{"compound": "InRb3OS2", "space_group": "C2/m", "method": "r2SCAN+rVV10", "mean atomic volume [A^3/atom]": 29}
{"compound": "CaZnOS", "space_group": "P63mc", "method": "r²SCAN", "mean atomic volume [A^3/atom]": 17}